Simulation summary

Formula & Space group & Case & Functional & Remark & Result & lab value \\
\hline
tetragonal MnGaGe & P4/nmm & - & HSE12s & doubtful & volume 18 Å³ per atom & - \\
BaZnAsI & R-3m & - & rVV10 & - & lowest optical phonon at the zone centre (negative if imaginary) 23.90 cm⁻¹ & - \\
orthorhombic ScInGaAl & Pmmm & - & LDA & doubtful & mean Fermi velocity 5.870 10⁵ m/s & - \\
tetragonal SrMgPd₆ & P4/mmm & - & PET-MAD-S 1.6 (machine-learned potential) & - & elastic constant C44 42.30 GPa; Poisson's ratio (Hill average) 0.370; longitudinal speed of sound in a polycrystal 3.918 km/s; transverse speed of sound in a polycrystal 1.780 km/s; elastic Debye temperature 233.0 K & - \\
rhombohedral PbHg₃ZnTe₅ & R3m & - & SOGGA11 & - & formation energy -0.3 eV per atom & - \\
TaVMoRu & F-43m & - & r2SCAN & - & lattice constant a 6.214 Å; density 11.88 g/cm³; mean distance to the nearest neighbour 2.691 Å & - \\
Ti2FeIr2PdAl2 & P-4m2 & -2% biaxial strain in the (001) plane & MN15-L & - & net magnetic moment 0.1 μB per atom & - \\
tetragonal manganese copper nitride & P4̄m2 & lattice fixed to that of Mn₃GaN & PBEsol & - & density of states within about 0.4 eV of the Fermi level 0.879 states/eV per atom; highest zone-centre vibration of the computed cell 704.5 cm⁻¹; largest spin moment on one atom 2.135 μB & unstrained Mn3CuN (tetragonal, P4/mmm): ordered moment 1.12 μB (for Mn, Mn III site, approximate) \\
cubic ordered VW₀.₅Mo₀.₅ & Fm3̄m & under an applied pressure of 3 GPa & SG4 & - & volume 14 Å³ per atom & - \\
face-centered cubic gold & - & under uniaxial strain of +1.5% in the [111] direction & r2SCAN & doubtful: the k-mesh, or the interpolation on it, may be too coarse & mean transverse strain -0.656 % & - \\
orthorhombic Ca₂CuSi & Amm2 & lattice fixed to that of Ca₂IrSi & PBEsol & - & calculated band gap 0.0 eV & - \\
orthorhombic Al₂BiSbO₈ & Cmmm & - & HSE06 & - & calculated smallest direct gap 2.104 eV & - \\